DFT results

transition-state theory on r2SCAN+rVV10 (no better than guessing on published processes) run on pristine W(110) compared to a-SiO₂ with a surface OH density of 4.1 per nm², initial uptake of (benzene)(1,3-cyclohexadiene)ruthenium with no inhibitor, precursor at 10 Pa (remark: this method missed its lab check on sticking probabilities; first steps on ideal surfaces, not a film's selectivity; one patch of a glass that a learned potential made; the limits are for a further step that takes 1 s or no time; the slab has a lower form; this approach missed its lab check on selectivity; uptake on SiO2 may be too low; uptake on W(110) may be too high) finished: log10 uptake-rate ratio, W(110) over SiO₂, at 150 °C (lower bound) = 1.6, log10 uptake-rate ratio, W(110) over SiO₂, at 250 °C (lower bound) = 2.3, log10 uptake-rate ratio, W(110) over SiO₂, at 350 °C (lower bound) = 2.8, upper bound of log_10(r_W(110)/r_SiO₂), r = uptake rate, at 150 °C = 4.2, upper bound of log_10(r_W(110)/r_SiO₂), r = uptake rate, at 250 °C = 7.1, upper bound of log_10(r_W(110)/r_SiO₂), r = uptake rate, at 350 °C = 9.0